{"formula": "InBNAs", "sg": "P-6m2", "xc": "PBE+D3(BJ)", "remark": "doubtful", "shear modulus (Hill average) [GPa]": 29.92, "Young's modulus (Hill average) [GPa]": 77.87, "elastic constant C11 [GPa]": 308.6, "elastic constant C12 [GPa]": 150.3, "elastic constant C13 [GPa]": 4.06, "elastic constant C33 [GPa]": 25.95}
{"formula": "In7P3Sb4", "sg": "Imm2", "case": "[100] axis strained uniaxially by +1%", "xc": "MACE-MPA-0 (machine-learned potential)", "energy relative to the unstrained cell [meV/atom]": 0.540, "uniaxial stress, positive in tension [GPa]": 0.545}
{"formula": "GaAlN2", "sg": "P3m1", "xc": "DFT-LDA", "theoretical band gap [eV]": 2.73}
{"formula": "Co4GeSi", "sg": "P-6m2", "case": "lattice fixed to that of Pd4GeSi", "xc": "DFT (PBE)", "density of states within about 0.2 eV of the Fermi level [states/eV per atom]": 1.765, "spin polarisation near the Fermi level [%]": -67.50, "largest spin moment on one atom [μB]": 1.614}